[r2SCAN+SOC] Ca1 Co5 Ge3 (Cmcm): MAE per unit volume = 0.24 MJ/m³, E_MAE = 0.039 meV per magnetic atom, anisotropy field = 1.2 T, κ (magnetic hardness) = 1.07, theoretical limit of the magnetic energy product (BH)_max = 52 kJ/m³
[r2SCAN+SOC] Bi1 I6 Tl1 V1 (P312): MAE per unit volume = 0.21 MJ/m³, E_MAE = 0.49 meV per magnetic atom
[r2SCAN+SOC] Fe1 Ni5 (C2/m): MAE per unit volume = 0.20 MJ/m³, E_MAE = 0.013 meV per magnetic atom, anisotropy field = 0.43 T, κ (magnetic hardness) = 0.43, theoretical limit of the magnetic energy product (BH)_max = 253 kJ/m³
[r2SCAN+SOC] Nb1 Ni6 Zn1 (P4/mmm): MAE per unit volume = 0.062 MJ/m³, E_MAE = 0.036 meV per magnetic atom
[r2SCAN+SOC] TiFeIr2 (P4/mmm): MAE per unit volume = 7.81 MJ/m³, E_MAE = 2.7 meV per magnetic atom
[r2SCAN+SOC] Co2 Mn1 Sn3 (Cmmm): MAE per unit volume = 0.081 MJ/m³, E_MAE = 0.018 meV per magnetic atom
[r2SCAN+SOC] Co12 Mn5 Y2 (R-3m): MAE per unit volume = 0.64 MJ/m³, E_MAE = 0.060 meV per magnetic atom, anisotropy field = 0.98 T, κ (magnetic hardness) = 0.55, theoretical limit of the magnetic energy product (BH)_max = 537 kJ/m³
[r2SCAN+SOC] Co3Ni2Rh2 (C2/m): MAE per unit volume = 0.35 MJ/m³, E_MAE = 0.036 meV per magnetic atom, anisotropy field = 0.68 T, κ (magnetic hardness) = 0.52, theoretical limit of the magnetic energy product (BH)_max = 330 kJ/m³
[r2SCAN+SOC] Fe3Pd (P4/mmm): MAE per unit volume = 0.31 MJ/m³, E_MAE = 0.033 meV per magnetic atom, anisotropy field = 0.37 T, κ (magnetic hardness) = 0.30, theoretical limit of the magnetic energy product (BH)_max = 504 kJ/m³
[r2SCAN+SOC] Ni1 Se5 (Cmmm): MAE per unit volume = 0.082 MJ/m³, E_MAE = 0.065 meV per magnetic atom
[r2SCAN+SOC] C10H22MnN4O16P4 (P-1): MAE per unit volume = 0.0059 MJ/m³, E_MAE = 0.019 meV per magnetic atom
[r2SCAN+SOC] FeZn8 (Immm): MAE per unit volume = 0.12 MJ/m³, E_MAE = 0.097 meV per magnetic atom, anisotropy field = 1.3 T, κ (magnetic hardness) = 1.68, theoretical limit of the magnetic energy product (BH)_max = 11 kJ/m³
[r2SCAN+SOC] Fe1 Ir9 Ti2 (P4/mmm): MAE per unit volume = -5.39 MJ/m³, E_MAE = -5.7 meV per magnetic atom
[r2SCAN+SOC] In1 La2 Ni16 (R3m): MAE per unit volume = 0.43 MJ/m³, E_MAE = 0.042 meV per magnetic atom, anisotropy field = 3.7 T, κ (magnetic hardness) = 2.52, theoretical limit of the magnetic energy product (BH)_max = 17 kJ/m³
[r2SCAN+SOC] Ge1 Mn2 Zn1 (P4/mmm): MAE per unit volume = -0.61 MJ/m³, E_MAE = -0.11 meV per magnetic atom
[r2SCAN+SOC] Fe1 Si1 Ti1 (P-62m): MAE per unit volume = -0.26 MJ/m³, E_MAE = -0.063 meV per magnetic atom
[r2SCAN+SOC] Hf2NbFe (P4/mmm): MAE per unit volume = 1.00 MJ/m³, E_MAE = 0.45 meV per magnetic atom
[r2SCAN+SOC] CoPd6Au (P4/mmm): MAE per unit volume = 1.47 MJ/m³, E_MAE = 1.1 meV per magnetic atom, anisotropy field = 9.6 T, κ (magnetic hardness) = 3.53, theoretical limit of the magnetic energy product (BH)_max = 29 kJ/m³
[r2SCAN+SOC] Co2 La1 Zn1 (R-3m): MAE per unit volume = -0.23 MJ/m³, E_MAE = -0.054 meV per magnetic atom
[r2SCAN+SOC] Au1 Co1 Pd1 (P4/nmm): MAE per unit volume = 1.46 MJ/m³, E_MAE = 0.40 meV per magnetic atom, anisotropy field = 6.3 T, κ (magnetic hardness) = 2.33, theoretical limit of the magnetic energy product (BH)_max = 67 kJ/m³
[r2SCAN+SOC] Pt4 Rh1 Ru1 (P4/mmm): MAE per unit volume = -1.87 MJ/m³, E_MAE = -1.0 meV per magnetic atom
[r2SCAN+SOC] HfMn2SiC (Cmcm): MAE per unit volume = 0.12 MJ/m³, E_MAE = 0.024 meV per magnetic atom
[r2SCAN+SOC] Ag1 Pd4 Pt3 (C2/m): MAE per unit volume = 3.92 MJ/m³, E_MAE = 0.43 meV per magnetic atom, anisotropy field = 40 T, κ (magnetic hardness) = 9.04, theoretical limit of the magnetic energy product (BH)_max = 12 kJ/m³
[r2SCAN+SOC] VPt2 (Cmcm): MAE per unit volume = 0.0023 MJ/m³, E_MAE = 0.0006 meV per magnetic atom